First-principles data

Q: What does DFT (r2SCAN) give for GdMoO4Cl [C2/m, No. 12]?
A: The hole mass (along c) is 0.61 m_e.